Th₂ZrNbSb₂ (P4̄m2, no. 115)
functional: r²SCAN
formation energy: -0.68 eV per atom

Cu₂Ta₂Se₅ (Cmcm, no. 63)
functional: r2SCAN+rVV10
formation energy: -0.56 eV per atom

Mg₂SiO₄ (Fd3̄m, no. 227)
functional: r2SCAN+rVV10
formation energy: -3.08 eV per atom
experimental value: formation enthalpy = -2133 kJ/mol (γ, 298 K)

Mn₂VTe₅ (P1̄, no. 2)
functional: r2SCAN+rVV10
formation energy: -0.48 eV per atom

TiNiSn (P63mc)
functional: r²SCAN
formation energy: -0.51 eV per atom

FeSi₃ (Cmmm, no. 65)
functional: r²SCAN
formation energy: -0.12 eV per atom

GaMo₃N₅ (P31m, no. 157)
functional: r²SCAN
formation energy: -0.45 eV per atom

Mo5P3 (Amm2)
functional: r2SCAN+rVV10
formation energy: -0.28 eV per atom